Q: What does harmonic transition-state theory on optB88-vdW//rev-vdW-DF2 give for the bond scission of adsorbed CHCHCHCHCH that gives CHCHCHCHC* and H* on ruthenium (0001) (remark: the same calculation in rev-vdW-DF2 missed its lab check on barriers)?
A: The log10 of the forward rate constant in s⁻¹ (200 °C) is 12.2, the log10 of the forward rate constant in s⁻¹ (300 °C) is 12.4, the log10 of the forward rate constant in s⁻¹ (400 °C) is 12.5 and the log10 of the backward rate constant in s⁻¹ (300 °C, per site at unit coverages) is 7.7.

Task: estimate the transition-state theory on rev-vdW-DF2//r²SCAN+rVV10 result for the reaction Hf(NMe2)4 → C8H23HfN4* + H* (by C-H scission; Hf(NMe2)4 = tetrakis(dimethylamido)hafnium) at a full inhibitor layer of acetic acid (bound by AcOH → C2H3O2* + ½ H2; 7.4 per nm²), less one molecule per cell, on W(110) (clean surface) (1.48 nm² supercell, gas pressure 10 Pa) (remark: not checked against measurements; a product has no bond to the surface, and might desorb; with estimated vibrations).
Answer: log10 of the reverse rate constant in s⁻¹ (250 °C) 6.8

Task: estimate the r²SCAN on r²SCAN+rVV10 geometries result for a C atom (bonded to 2 H and 2 C; one of 4 alike) of intact adsorbed HexSH on OH-terminated amorphous HfO2 (6.7 OH nm⁻²) (areal coverage of 0.84 per square nanometer) (remark: one small patch, and a learned potential made the glass).
Answer: Bader charge of C (ground state) 0.06 e, Bader charge of C (with the core hole, counting its charge) -1.05 e, adsorbate's gain of Bader electrons with the core hole (which overstates the charge transfer) 0.07 and range of the initial-state C 1s shifts over the like atoms (highest less lowest) 0.69 eV

Task: estimate the DFT-PBEsol result for polar o-Hf0.5Zr0.5O2 co-doped on the cation sublattice with Sc (3.12%) and Ta (3.12%) (zero stress, single Hf15Zr15ScTaO64 SQS, homogeneous polarization switching via the tetragonal phase) (remark: not checked against measurements).
Answer: switching barrier 59.2 meV per formula unit, energy of the reversed state relative to the start, with the dopants left in place 0.3 meV per formula unit and spontaneous polarization (half the charge switched along c) 54.5 μC/cm²

Q: What does CCSD(T)//ωB97X-D3(BJ) give for the gas-phase silylation Rh(CH2CHCH2)(CO)2 + Si2H6 → Rh(SiH3)(CO)2 + SiH3CH2CHCH2 (remark: not checked against measurements)?
A: The reaction enthalpy at 298 K is 63.8 kJ/mol.

Task: estimate the r²SCAN+rVV10 result for pseudomorphic Al/Mo(110) (1 atomic layer).
Answer: work function 4.55 eV, shortest distance from the first layer to substrate Mo 2.72 Å, Bader charge per atom of the first layer 0.29 e and magnitude of the top layer's Hirshfeld spin moment per atom 0.00 μB

Q: What does DFT-r2SCAN give for an O atom (bonded to 3 In and 1 Zn; 3.52 Å from the defect) at interstitial H (charge +1; as a hydroxyl; nearest metals Ga at 2.5 Å, In at 2.6 Å, In at 2.6 Å, Zn at 2.8 Å and In at 2.9 Å) in a-InGaZnO (In:Ga:Zn = 2:1:1) (remark: not checked against measurements; a learned potential made the glass; without the cell's charged background, about 0.2 eV higher per unit of positive charge; with the core hole its sign may differ)?
A: The initial-state O 1s binding-energy shift (relative to its element's mean in the defect-free film) is 0.05 eV and the initial-state O 1s binding-energy shift (relative to the same atom without the defect) is 0.02 eV.

Task: estimate the rev-vdW-DF2 result for an ordered monolayer of the sulfonic acid C6H6O3S (R-SO3H → RSO3* + ½ H2, R = phenyl) on adsorbate-free Cu(111) surface (surface density 4.55 molecules per nm², 2 in each cell) (remark: not checked against measurements).
Answer: reaction energy per molecule (from the uncoated surface and the gas, negative if favourable) -1.25 eV, reaction energy per area (from the uncoated surface and the gas, negative if favourable) -5.7 eV/nm² and work function of the uncoated surface 5.07 eV

Q: What does r²SCAN+rVV10 give for Ti(C5Me5)(OMe)3 adsorbed on α-cristobalite SiO2(101) with 4.9 single silanols per nm² (0.61 intact molecules per nm²)?
A: The net Bader charge on the adsorbate is 0.10 e and the vacuum level shift on adsorption is -1.17 eV.

Task: estimate the PBE0-D3(BJ)//ωB97X-D3(BJ) result for gaseous GeMe3(SiMe3) (name: trimethyl(trimethylsilyl)germane) (remark: not checked against measurements).
Answer: vertical ionization energy 8.39 eV and adiabatic ionization energy 7.57 eV

Task: estimate the r²SCAN+rVV10 result for w-Al0.83Sc0.17N:Lu with Lu at 4.17% of cation sites (relaxed lattice parameters and positions (zero stress), one Al38Sc8Lu2N48 SQS, no configurational averaging).
Answer: effective coordination number of Al 4.0, mean bond length of Al 1.902 Å, effective coordination number of Lu 4.0, mean bond length of Lu 2.135 Å, effective coordination number of Sc 4.0 and mean bond length of Sc 2.066 Å

Q: What does optB88-vdW//r²SCAN+rVV10 give for the reaction MoF6 → MoF5* + F* on bare Co(0001) (0.84 nm² cell) (remark: not checked against measurements; other bonds change too)?
A: The reaction energy (from the separated reactants to the adsorbed products, with the surface annealed) is -1.59 eV.

Q: What does r²SCAN+rVV10//rev-vdW-DF2 give for the reaction Ti(CH3CH(CH3)O)3(NH3)* → Ti(CH3CH(CH3)O)3(NH2)* + H* on N/Ti-terminated TiN(100) (remark: this method puts whole depositions too far uphill)?
A: The reaction energy (each species adsorbed separately) is -1.02 eV.

Q: What does r²SCAN+rVV10//rev-vdW-DF2 give for the elementary step SiI(CH3)3* + * → SiI(CH3)2* + CH3* on Mo(110) (remark: not checked against measurements)?
A: The reaction energy (each species adsorbed separately) is 0.73 eV.

Q: What does ωB97M-V//r²SCAN+rVV10 give for the reaction Si2H6 → SiH2(SiH3)* + H* (opening one of the surface's Si-Si bonds) on silicon (100) surface, 2×1 dimer reconstruction, with one chlorine atom on each dimer atom (1.18 nm² supercell) (remark: r2SCAN+rVV10 missed its lab check on barriers; a higher saddle may lie on the way)?
A: The transition-state energy (relative to the separated reactants) is 2.03 eV.

Q: What does r²SCAN+rVV10 give for β-Si3N4(0001) with 6.0 F and 6.0 NH per nm², after replacing 4.0 N per nm² by 3 F each (1.50 nm² cell) (remark: a rebuilt layer, which a real surface needn't reach)?
A: The mean Bader charge before the modification (surface Si bonded to 1 F of the added atoms) is 3.24 e, the mean Bader charge after the modification (surface Si bonded to 1 F of the added atoms) is 3.28 e, the mean length of the intact back bonds to N before the modification (surface Si bonded to 1 F of the added atoms) is 1.729 Å and the mean length of the intact back bonds to N after the modification (surface Si bonded to 1 F of the added atoms) is 1.713 Å.

Task: estimate the DFT-r2SCAN result for tetragonal P42/nmc Hf0.5Zr0.5O2 with Ga substituting 6.25% of the cation sites and F substituting 3.12% of the anion sites (relaxed lattice parameters and positions (zero stress), one Hf15Zr15Ga2O62F2 SQS, no configurational averaging) (remark: not checked against measurements).
Answer: calculated band gap (counting any defect levels) 4.74 eV

Task: estimate the LAK on r²SCAN geometries result for ZnO (P63mc) with Ga on 6.25% of the Zn sites (2.6×10²¹ cm⁻³) (periodic array of neutral dopants, at the undoped r2SCAN lattice, no spin-orbit coupling) (remark: the same calculation in HSE06 missed its lab check).
Answer: optical effective mass along c (undoped host with as many electrons in rigid bands) 0.567 m_e and optical effective mass perpendicular to c (undoped host with as many electrons in rigid bands) 0.586 m_e

Q: What does DFT-r2SCAN give for Ge [Fd-3m] (in shear on (001) along [100], other stresses relaxed)?
A: The lowest phonon frequency (over a small supercell's wavevectors without the translations, negative if imaginary, at 21% shear strain) is 2.08 THz.

Q: What does PBEsol ΔSCF on r²SCAN+rVV10 geometries give for a surface Ni atom (bonded to 4 Si, and to 2 C of the adsorbate; 0.2 Å above the adsorbate-free surface's top heavy atom) beside intact adsorbed hexafluoroacetylacetone (enol) on clean NiSi(010) (Pnma setting, b the shortest axis) (areal coverage of 0.89 per square nanometer) (remark: its lab check passed, but had no case like this; the thin slab distorts; the surface is metastable, as it has a lower form)?
A: The core-level Ni 2p3/2 binding-energy shift (relative to the substrate's own line) is -0.22 eV.

Task: estimate the ωB97M-V//ωB97X-D3(BJ) result for the gas-phase ion-pair formation e⁻ + GeH2(thf) → GeH(thf)⁺ + H⁻ + e⁻ (thf: tetrahydrofuran) (remark: not checked against measurements).
Answer: thermochemical threshold energy at 0 K 8.00 eV

Task: estimate the PBE0-D3(BJ) result for gaseous [Hf(vinyl)4]2.
Answer: shortest Hf-C distance (centre to ligand) 2.175 Å, longest Hf-C distance (centre to ligand) 3.045 Å, intrinsic atomic orbital charge on the central Hf 1.29 e, Bader charge on the central Hf 2.31 e and distance between the two central atoms 3.271 Å

Task: estimate the r²SCAN+rVV10 result for the reaction 1/2 S2(g) → S(surface) on RuAl(110) slab, initially bare, with S surface coverage of 16.0 atoms per square nanometre (1.00 nm² surface cell) (remark: this method missed its lab check; a rebuilt layer, which a real surface needn't reach; r2SCAN+rVV10's magnetism here may be an artefact).
Answer: mean reaction energy (from zero up to this coverage) -2.09 eV and mean reaction energy (from 12.0 per nm² up to this coverage) -1.38 eV

Q: What does ωB97M-V/SMD//B3LYP-D4 give for the formation of SiF2(GeH3)(OGeH3) and H2O from SiF2(GeH3)2 and H2O2 in aqueous solution (undissociated solutes at 1 mol L⁻¹ in pure water, no explicit solvent molecules) (remark: checked against only a few measurements)?
A: The Gibbs energy of reaction at 25 °C is -476.2 kJ/mol and the electronic energy of reaction is -493.1 kJ/mol.

Task: estimate the DFT-HSE06 result for W_B in c-boron nitride.
Answer: highest stable charge 2 e and lowest stable charge -1 e

Task: estimate the r²SCAN-D4/SMD//B3LYP-D4 result for HF-induced Si-Br cleavage in SiH(SiH3)2-Br (halogen-etched Si cluster model, aqueous) (direct reaction in 1 M etchant without forming an adduct, 3 extra explicit solvent waters) (remark: this method missed its lab check; rough, as its top isn't a saddle).
Answer: Gibbs energy barrier at 25 °C (largest rise from the reactants or any minimum reached first) 31.4 kJ/mol and log10 of the Eyring rate per bond in s⁻¹ (25 °C, 1 mol/L of etchant) 7.3

Q: What does r²SCAN with spin–orbit coupling give for hexagonal Laves phase Be2Re (remark: not checked against measurements)?
A: The squared Drude plasma energy (along a) is 25.7 eV² and the squared Drude plasma energy (along c) is 37.8 eV².

Measurements on ZrAl3 (phase not stated) find a work function of 3.31 eV (1400 K, approximate).
Task: estimate the r²SCAN+rVV10//rev-vdW-DF2 result for the (101) facet of zirconium trialuminide [I4/mmm] (outer planes as cut: Zr/Al/Zr/Al at depths of 0.0/0.5/0.9/1.4 Å, axes: 4.0 × 4.0 × 17.3 Å) (remark: not checked against measurements).
Answer: work function 3.39 eV

Task: estimate the DFT-PBEsol result for the band of the C-H stretch of CH3 bonded to N (the 3rd highest in wavenumber of 3 such; 2 modes per cell) at the reacting site after the step N-H* + Hf(NEtMe)4 → N-Hf(NEtMe)3* + HNEtMe on AlN(10-10), with one NH2 on each top Al and one H on each top N (0.9 nm² cell) (remark: the product may have lower forms).
Answer: harmonic wavenumber (intensity-weighted mean) 2806 cm-1

Q: What does DFT-r2SCAN give for the antipolar Pbca polymorph of Hf0.5Zr0.5O2 co-substituted with aluminum (6.25% of metal sites) and gallium (6.25% of metal sites) and compensated by oxygen vacancies (3.12% of oxygen sites) (relaxed lattice parameters and positions (zero stress), one Hf14Zr14Al2Ga2O62 SQS, no configurational averaging) (remark: not checked against measurements; the polar phase is strongly distorted)?
A: The energy relative to the polar Pca21 phase is 22.5 meV per formula unit.

Task: estimate the r²SCAN+rVV10//rev-vdW-DF2 result for the reaction Rh(acac)(CO)2(g) + AlI3(g) + 1/2 H2(g) → RhAl(s) + CH3CCC(CH3)O(g) + 2 CO(g) + 3/2 I2(g) + H2O(g) (acac: acetylacetonate) (remark: this method missed its lab check, putting depositions too far uphill).
Answer: electronic reaction energy 4.14 eV, reaction free energy with each gas at 1 bar (200 °C) 1.80 eV, reaction free energy with each gas at 1 bar (300 °C) 1.34 eV and reaction free energy with each gas at 1 bar (400 °C) 0.88 eV

Task: estimate the r²SCAN with half a core hole result for an O atom (neighbours Ga at 1.85 Å (which has 4 O), Zn at 1.99 Å (5 O), In at 2.19 Å (6 O)) in a-InGaZnO (In:Ga:Zn = 2:1:2) (melt-quench model no. 3, without defects, 1 eV smearing, energy calibration from the experimental ZnO peak position) (remark: not checked against measurements; a learned potential made the glass).
Answer: peak cross-section of the O K-edge absorption (1st of 2 peaks) 1.35 Mb and peak cross-section of the O K-edge absorption (2nd of 2 peaks) 0.47 Mb